First-principles data

Formula, Symmetry, Theory, E_f [eV per atom]
CsCoRuF6, P-1, r²SCAN+U, -2.4
Pd9InBi2, P4/mmm, r²SCAN, -0.3
barium pentafluoroaluminate, "P21/c, monoclinic", r²SCAN, -4.1
Ni6SnSi, "P4/mmm, tetragonal", r²SCAN, -0.3
TaNbO4, "Cmmm, orthorhombic", r²SCAN, -2.8
Li3Bi2ScS6, "C2/m, monoclinic", r²SCAN, -1.2
Sc4TiRu5, "P4/mmm, tetragonal", r²SCAN, -0.6
MgFeAlO4, P4122, r²SCAN+U, -2.7
Hf3Rh2IrGa3, P-62m, r²SCAN, -0.9
LiCe2Br8, "C2/m, monoclinic", r²SCAN+rVV10, -1.9
AgAlSn, "P-1, triclinic", r²SCAN, 0.1
Ce2Tc2Si2C, "C2/m, monoclinic", r²SCAN, -0.7
Pr2ReO5, I4/m, r²SCAN, -3.0
Tb2CuGe6, "Amm2, orthorhombic", r²SCAN, -0.5
NbRuGa, "P-62m, hexagonal", r²SCAN, -0.4
Hf2CuGe2, "C2/m, monoclinic", r²SCAN, -0.6
CeAgCl6, "C2/m, monoclinic", r²SCAN+rVV10, -1.6
Ca3CdCl8, "R-3m, rhombohedral", r²SCAN+rVV10, -2.4
Sr2AgGeSi2, "Fmmm, orthorhombic", r²SCAN, -0.6
Mg3Pd5Ag, "P63/mcm, hexagonal", r²SCAN, -0.5
Cs3NaGe4, "Cmcm, orthorhombic", r²SCAN, -0.3
Rb2CrO3, "C2/c, monoclinic", r²SCAN+U, -2.0
Nb2PtAu, "I4/mmm, tetragonal", r²SCAN, -0.4
C3H9Cl3GaSb, "Pnma, orthorhombic", r²SCAN+rVV10, -0.4
RuRhCuGe, F-43m, r²SCAN, -0.2
Sc6CP2Se3, "C2/m, monoclinic", r²SCAN, -1.7
BaLaCuO3, Cmcm, r²SCAN, -2.6
CaPd12, "P6/mmm, hexagonal", r²SCAN, -0.1
GdAg2In, Fm-3m, r²SCAN, -0.4
CaNiPt, "Imma, orthorhombic", r²SCAN, -0.7
Ba3InPu2O9, "P1, triclinic", r²SCAN+U, -3.0
CaLaFeWO6, "P1, triclinic", r²SCAN+U, -2.8